Formula; System; Theory; Remark; Result
hydroxylated α-Al2O3(0001) (15.3 bridging OH nm⁻²); reaction O-H* + TiCp(NMe2)3 → O-Ti(C5H5)(NMe2)2* + HNMe2 (first ligand exchange), 1.37 nm² cell; r²SCAN+rVV10; -; "TS bond length of the new H-N bond 1.28 Å; TS bond length of the new Ti-O bond 2.18 Å; saddle-point distance R(O···H) of the bond broken in the reaction 1.21 Å; saddle-point distance R(Ti···N) of the bond broken in the reaction 2.14 Å; lower bound on the imaginary barrier frequency ω‡ 653 cm-1"
TiN(111), with a full layer of NH in the places of the next N; reaction N-H* + Sn(NMe2)4 → N-Sn(NMe2)3* + HNMe2 (first ligand exchange), 0.93 nm² cell; r²SCAN+rVV10; "a structure isn't fully relaxed; the saddle covers only part of the step"; "transition-state interatomic distance of the H–N bond made in the reaction 1.25 Å; transition-state interatomic distance of the Sn–N bond made in the reaction 4.31 Å; R(N-H) in the transition-state geometry, bond broken 1.35 Å; R(Sn-N) in the transition-state geometry, bond broken 2.25 Å; lower-bound estimate of the transition structure's imaginary frequency 1136 cm-1"
hydroxylated β-Ga2O3(010), with 5.8 terminal OH and 5.8 bridging OH per nm²; "reaction O-In(NMe2)2* + H2O → O-In(NMe2)(OH)* + HNMe2 (co-reactant's ligand exchange; following O-H* + In(NMe2)3 → O-In(NMe2)2* + HNMe2; the grafted In is bonded to one O and two OH of the surface), 1.37 nm² cell"; r²SCAN+rVV10; the saddle covers only a later part of the step; "transition-state interatomic distance of the H–N bond made in the reaction 1.04 Å; transition-state interatomic distance of the In–O bond made in the reaction 2.74 Å; R(O-H) in the transition-state geometry, bond broken 1.80 Å; R(In-N) in the transition-state geometry, bond broken 2.28 Å; lower-bound estimate of the transition structure's imaginary frequency 37 cm-1"
(101) face of α-cristobalite (SiO2) bearing 4.9 single silanols (≡Si–OH) per square nanometre; "reaction O-Zr(NMe2)3* + N2H4 → O-Zr(NMe2)2(NHNH2)* + HNMe2 (co-reactant's ligand exchange; following O-H* + Zr(NMe2)4 → O-Zr(NMe2)3* + HNMe2; the grafted Zr is bonded to one O and one OH of the surface), 1.63 nm² cell"; r²SCAN+rVV10; the starting surface has a lower form; "TS bond length of the new H-N bond 1.31 Å; TS bond length of the new Zr-N bond 2.42 Å; saddle-point distance R(N···H) of the bond broken in the reaction 1.28 Å; saddle-point distance R(Zr···N) of the bond broken in the reaction 2.46 Å; lower bound on the imaginary barrier frequency ω‡ 1013 cm-1"